Computed values

| Compound | Theory | Remark | Thermochemical threshold energy at 0 K [eV] |
|---|---|---|---|
| MoCl3Br⁺ + Cl + 2e⁻ channel in electron ionization of gaseous MoCl4Br | CCSD(T)//ωB97X-D3(BJ) | not checked against measurements; some of this molecule's thresholds have a large triples correction | 10.53 |
| gas-phase dissociative ionization e⁻ + LaH(tBu)2 → LaH(tBu)⁺ (rearranged) + tBu + 2 e⁻ | r2SCAN-D4//ωB97X-D3(BJ) | not checked against measurements | 7.03 |
| gas-phase dissociative ionization e⁻ + Hf(NMe2)(OH)3 → Hf(NMe2)(OH)2⁺ + OH + 2 e⁻ | CCSD(T)//ωB97X-D3(BJ) | not checked against measurements | 11.61 |
| gas-phase fragmentation of MgH(NiPr2) into separated NiPr2⁺ (isomerized) and MgH⁻ ions by inelastic electron scattering | PBE0-D3(BJ)//ωB97X-D3(BJ) | not checked against measurements | 6.76 |
| gas-phase dissociative ionization e⁻ + YEt2(OH) → YEt2 + OH⁺ + 2 e⁻ | ωB97M-V//ωB97X-D3(BJ) | not checked against measurements | 18.59 |
| gas-phase dissociative electron attachment e⁻ + Zr(NMe2)3(OSiH3) → Zr(NMe2)3⁻ + SiH3O | PBE0-D3(BJ)//ωB97X-D3(BJ) | not checked against measurements | 5.60 |
| gas-phase dissociative electron attachment e⁻ + AsH(NEtMe)2 → AsH(NEtMe) + NEtMe⁻ | B2GP-PLYP-D3(BJ)//ωB97X-D3(BJ) | not checked against measurements | 1.71 |
| the gas-phase dissociative electron attachment e⁻ + SbMe2(OiPr) → SbMe2 + OiPr⁻ | r2SCAN-D4//ωB97X-D3(BJ) | not checked against measurements | 1.18 |
| gas-phase dissociative ionization e⁻ + LaCl2(NEtMe) → LaCl(NEtMe)⁺ + Cl + 2 e⁻ | CCSD(T)//ωB97X-D3(BJ) | not checked against measurements | 10.44 |
| electron-impact fragmentation of Co(CO)(NO)(N2) gas into the positive ion Co(CO)(N2)⁺ and the negative ion NO⁻ | CCSD(T)//ωB97X-D3(BJ) | not checked against measurements; some of this molecule's thresholds have a large triples correction | 8.60 |
| the gas-phase dissociative ionization e⁻ + BF3(PMe3) → BF2(PMe3)⁺ + F + 2 e⁻ | CCSD(T)//ωB97X-D3(BJ) | not checked against measurements | 11.80 |
| gas-phase dissociative electron attachment e⁻ + ZnEt(iPr) → Zn(iPr)⁻ + C2H5 | CCSD(T)//ωB97X-D3(BJ) | not checked against measurements | 2.01 |